[DFT (r2SCAN)] Zr2InAl in P4/mmm, (110) surface, 8.6 Å film: mean distance to the nearest neighbour = 2.959 Å, distance between the film's outermost nuclei = 6.650 Å, shortest distance between two atoms = 2.912 Å
[DFT (r2SCAN)] AuO in C2/c, (001)-oriented surface, 10.2 Å thick: mean distance to the nearest neighbour = 1.984 Å, distance between the film's outermost nuclei = 8.959 Å, shortest distance between two atoms = 1.949 Å